When the neutral carbon vacancy (VC) (3-fold site) in lead(II) squarate (space group #141) (36-atom cell, from the pure elements) is calculated with r²SCAN+rVV10, the defect formation enthalpy ΔHf is 1.6 eV.
We ran GGA-PBEsol on a neutral copper interstitial defect (Cu_{i}) in ZnIn2GeO6 (space group #146) (40-atom cell, from the pure elements) and found that its defect formation enthalpy ΔHf is 3.5 eV.
We ran r²SCAN on the neutral germanium vacancy (VGe) (site 2 of 4) in SnGe7C2 (space group #119) (50-atom cell) and found that its density of electronic states g(E) within roughly 0.4 eV on either side of the Fermi level is 0.228 states/eV per atom.
When a (1 0 0)-oriented surface of Fe2Ir (space group #12) (4.2 Å film) is calculated with HSE, the density of electronic states g(E) within roughly 0.2 eV on either side of the Fermi level is 0.312 states/eV per atom, the spin polarization near EF is -28.60 % and the highest spin magnetic moment among all atomic sites is 3.361 Bohr magnetons.
When the (100) surface of Pd7AlGe2 (space group I4/mmm) (4.0 Å film) is calculated with r²SCAN+D3(BJ)-ATM, the calculated bandgap energy is 0.0 eV.
When a (100) film of IrCuZnGa (about 10 Å thick) is calculated with HSEsol, the calculated bandgap energy is 0.0 eV.
We ran r²SCAN on the (101) surface of SrNi2Ge2 (space group I4/mmm) (7.6 Å film) and found that its γ_surf is 1.0 J/m2.
When the neutral titanium vacancy (VTi) in Ti3Sn (space group #223) (32-atom cell, Sn-rich) is calculated with PET-OMAD-S (machine-learned potential), the defect formation enthalpy ΔHf is 1.2 eV.
When the neutral cobalt vacancy (VCo) in K5CoSeO2 (space group #123) (36-atom cell) is calculated with EV93, the total spin magnetic moment of the cell is 7.001 Bohr magnetons and the highest spin magnetic moment among all atomic sites is 1.955 Bohr magnetons.
We ran r²SCAN on Bi substituting for P in PdWP2 (space group P63/mmc) (1 in 16) and found that its lattice constant a is 3.441 angstrom, its unit cell dimension c is 12.13 angstrom, its avg. dopant–NN distance (6 neighbors) is 2.752 angstrom and its ΔV_atom/V_atom is 2.833 %.
When an aluminum substitutional on zinc (AlZn) (6-fold site) in SrZn2 (space group #194) (1 in 24) is calculated with r²SCAN, the substitution energy E_sub is -0.3 eV.
We ran r²SCAN on a (1 0 0)-oriented surface of NbRuNiAl (space group #119) (8.0 Å film) and found that its calculated bandgap energy is 0.0 eV.